Computed values

Within r2SCAN+rVV10, a shorted Hf0.5Zr0.5O2-based FeCAP (Pca21 phase, (001) orientation) with CoSi2(001) electrodes terminated by silicon (16 cation planes thick, ordered alloy, fluorite-type CoSi2 strained to fit the film, abrupt single-domain model, polarization counted from cubic fluorite, at the interface that the polarization points away from) (remark: not checked against measurements; the electrode is strained by up to 5.1%) is found to have an areal density of contacts from the film's Hf to the electrode's Si of 11.4 per nm², a shortest length of contacts from the film's Hf to the electrode's Si of 3.21 Å and a mean length of contacts from the film's Hf to the electrode's Si of 3.32 Å.